compound  symmetry  system  theory  remark  result
(10-10)-oriented Ta<sub>2</sub>Ni<sub>3</sub>Ge surface  P6<sub>3</sub>/mmc  8.4 Å thick film  DFT-PBEsol  -  work function 4.50 eV
molybdenum(IV) oxide  -  (111) thin film, roughly 8 Å in thickness, outermost O sites occupied by Se  HSEsol  -  maximum spin magnetic moment on a single atom 1.397 μ_B
(110)-oriented CaTi<sub>2</sub>Ir<sub>3</sub> surface  P4/mmm  8.6 Å thick film  DFT (r2SCAN)  -  near-Fermi-level density of states (DOS, window half-width ≈ 0.2 eV) 0.718 states/eV per atom
(100)-oriented LaZn<sub>4</sub> surface  Cmcm  12.5 Å thick film  HISS  doubtful: it includes the strain energy of another functional's geometry  surface energy σ 1.10 J m-2